Computed values

| Formula | System | Method | Remark | Result |
|---|---|---|---|---|
| film of Pb(111) on N-ended Ta$_2$N(−12−11) (ε-Fe2N structure) | - | r²SCAN+rVV10 | - | interfacial work of separation 1.52 J/m^2; work of adhesion (capped at twice the metal surface energy) 0.93 J/m^2; angle of contact 0 °; equilibrium interfacial distance d$_0$ 1.81 Å |
| substitutional Tl on Ge or Si sites at the Ge/Si(111) interface | 1.95×10¹⁴ atoms/cm² | DFT-r2SCAN | - | E(Si site, interior of Si) − E(main interface site) 0.32 eV; relative energy ΔE (Si site, Si atomic layer 6, main interface site = 0) 0.32 eV; relative energy (Si site in the 3rd Si atomic layer vs. main interface site) 0.28 eV; ΔE (substituting for Si in Si atomic layer 2, relative to the main interface site) 0.25 eV; energy on the substitutional site in the first atomic layer of Si relative to the main interface site 0.17 eV; energy on the substitutional site in the first atomic layer of Ge relative to the main interface site 0.06 eV |
| R-3m BaSiF6(10-10) on Pca21 ZrO2(100) | - | r²SCAN+rVV10 with HSE06 band edges | - | ΔE$_v$ (BaSiF$_6$ relative to ZrO$_2$) -2.44 eV; ΔE$_c$ (BaSiF$_6$ relative to ZrO$_2$) 2.37 eV |
| TiN(110)/1L WS$_2$ junction | - | r²SCAN+rVV10 with HSE06 band edges | this method failed a lab check: a barrier's change between two contacts, against spectra | electron Schottky barrier 0.318 eV; hole Schottky barrier 1.748 eV |
| crystalline WZrC$_2$ deposited on amorphous Al$_2$O$_3$, with 7 interfacial O atoms per nm² | - | r²SCAN with HSE06 band edges | a learned potential made the glass; doubtful | hole Schottky barrier 3.872 eV |
| Ti$_3$Rh$_5$ on InAlAs$_2$(001) | - | r²SCAN with HSE06 band edges | this method failed its lab check | electron Schottky barrier 0.60 eV; hole Schottky barrier 0.76 eV |
| Ru$_2$B$_3$ on H-terminated diamond(001) | - | r²SCAN with HSE06 band edges | this method failed its lab check | electron Schottky barrier 3.05 eV; hole Schottky barrier 2.24 eV |
| AlAs(110) on Nb$_2$Se$_9$(010) | - | r²SCAN+rVV10 | - | interfacial work of separation 0.64 J/m^2; closest atomic contact across the interface 2.42 Å; interface dipole potential step ΔV -0.11 eV |
| RbSmO$_2$(10-14) on perovskite CaSnO$_3$(100) | - | r²SCAN+rVV10 with HSE06 band edges | 4f levels left out | ΔE$_v$ (RbSmO$_2$ relative to CaSnO$_3$) 0.78 eV; ΔE$_c$ (RbSmO$_2$ relative to CaSnO$_3$) 1.45 eV |
| Pnma Ni2Si(101) on R3m MoS2(0001) | - | r²SCAN+rVV10 with HSE06 band edges | this method failed a lab check: a barrier's change between two metals on one substrate | electron Schottky barrier 0.57 eV; hole Schottky barrier 0.84 eV |
| W$_2$B on InAlAs$_2$(001) | - | r²SCAN with HSE06 band edges | this method failed its lab check | electron Schottky barrier 0.69 eV; hole Schottky barrier 0.67 eV |
| MoSb deposited on amorphous HfO$_2$ | - | DFT-r2SCAN | a learned potential made the glass; this method failed a lab check: effective work function on HfO₂ | effective metal work function 4.748 eV |
| Hf2Pd on GaN(000-1) | - | DFT-r2SCAN | - | areal energy density of the interface -0.75 J/m^2 |
| Ba$_2$ZrS$_4$(001) on CdTe(110) | - | r²SCAN+rVV10 with HSE06 band edges | - | ΔE$_v$ (Ba$_2$ZrS$_4$ relative to CdTe) -0.74 eV; ΔE$_c$ (Ba$_2$ZrS$_4$ relative to CdTe) -0.67 eV |
| P4/mmm MnPd(001) on Fm-3m Ar(100) | - | r²SCAN+rVV10 with HSE06 band edges | this method failed a lab check: a barrier's change between two metals on one substrate | electron Schottky barrier 3.72 eV; hole Schottky barrier 6.69 eV |
| Zr$_3$Ga$_2$ on SiGe(110) | - | DFT-r2SCAN | - | areal energy density of the interface 0.04 J/m^2 |
| LaSi on Si(110) | - | r²SCAN with HSE06 band edges | this method failed its lab check | electron Schottky barrier 0.51 eV; hole Schottky barrier 0.61 eV |
| C_Si substitutional impurity at the Er$_3$Si$_5$(0001)∥Si(111) interface | 1.3×10¹⁴ atoms/cm² | DFT-HSE06 | another sort of site lies lower; an idealized interface; the same calculation in r2SCAN failed its lab check | n-type Schottky barrier Φ$_{Bn}$ 0.21 eV; hole Schottky barrier height 0.94 eV |
| BeTe(110) on Si(110), coincidence cell 3 | - | r²SCAN+rVV10 | - | interfacial work of separation 1.31 J/m^2; minimum atom–atom separation across the interface 2.23 Å; interfacial dipole shift -0.57 eV |
| LaLuO$_3$(111) on Mo$_2$N(101), which rearranged | - | r²SCAN+rVV10 | this method missed its lab check | out-of-plane high-frequency dielectric constant of the film 4.44 |
| Mo$_2$N on O-terminated diamond(001) | - | DFT-r2SCAN | - | areal energy density of the interface -1.65 J/m^2 |
| SmRh(110) on ZnFe$_2$O$_4$(110) | - | r²SCAN+rVV10 | this method failed a lab check: work of separation | interfacial work of separation 2.75 J/m^2 |
| PtSSe on PtTeSe | - | r²SCAN+rVV10 with HSE06 band edges | - | ΔE$_c$ (PtSSe relative to PtTeSe) 0.546 eV |
| Ba$_2$TiO$_4$(010) on AlGaN$_2$(010) [wurtzite (10-10)] | - | r²SCAN+rVV10 with HSE06 band edges | - | ΔE$_v$ (Ba$_2$TiO$_4$ relative to AlGaN$_2$) 0.08 eV; ΔE$_c$ (Ba$_2$TiO$_4$ relative to AlGaN$_2$) 1.46 eV |
| Pm-3m SrTiO3(110), distorted by relaxation, on P42/mnm RuO2(100) | - | r²SCAN+rVV10 | an idealized interface; this method failed its lab check | inverse interfacial capacitance density at fixed ionic positions 1.4 m²/F; EOT adder in the frozen-ion approximation 0.5 Å |
| Si$_{1-x}$Ge$_x$ (x = 0.53125)/Si$_{1-x}$Sn$_x$ (x = 0.09375) heterojunction, (110) orientation, at the in-plane lattice constant of Si$_{0.5}$Ge$_{0.5}$ | - | HSE06 + SOC | - | ΔE$_c$ (Si$_{0.90625}$Sn$_{0.09375}$ relative to Si$_{0.46875}$Ge$_{0.53125}$) -0.254 eV; ΔE$_v$ (Si$_{0.46875}$Ge$_{0.53125}$ relative to Si$_{0.90625}$Sn$_{0.09375}$) 0.147 eV; calculated band gap of Si$_{0.46875}$Ge$_{0.53125}$ 0.970 eV; calculated band gap of Si$_{0.90625}$Sn$_{0.09375}$ 0.863 eV |
| P42/mnm GeO2(110) on Pm-3m RbAu(110) | - | r²SCAN+rVV10 | - | interfacial work of separation 0.59 J/m^2; closest atomic contact across the interface 2.75 Å; interface dipole potential step ΔV 2.53 eV |
| BeCo deposited on amorphous HfO$_2$ | - | DFT-r2SCAN | a learned potential made the glass; this method failed a lab check: effective work function on HfO₂ | effective metal work function 3.928 eV |
| Fe$_4$N(110) on MoSi$_2$(001) | - | r²SCAN+rVV10 | - | interfacial work of separation 3.90 J/m^2; closest atomic contact across the interface 2.27 Å; interfacial contact potential -0.52 eV |
| IrSi(011)/InPO$_4$(010) stack | - | r²SCAN+rVV10 with HSE06 band edges | this method failed a lab check: a barrier's change between two metals on one substrate | electron Schottky barrier 1.92 eV; hole Schottky barrier 2.61 eV |
| PbTiO$_3$/KTa$_x$Nb$_{1-x}$O$_3$ (x = 0.5) heterojunction, (001) orientation, at the in-plane lattice constant of PbTiO$_3$ | - | a dielectric-dependent hybrid + SOC | - | ΔE$_v$ (PbTiO$_3$ relative to KTa$_{0.5}$Nb$_{0.5}$O$_3$) 1.132 eV; calculated band gap of PbTiO$_3$ 2.467 eV; calculated band gap of KTa$_{0.5}$Nb$_{0.5}$O$_3$ 3.350 eV |
| Hf(0001)/Ba$_4$Sb$_2$O(001) stack | - | r²SCAN+rVV10 with HSE06 band edges | this method failed a lab check: a barrier's change between two metals on one substrate | electron Schottky barrier -0.01 eV; hole Schottky barrier 0.96 eV |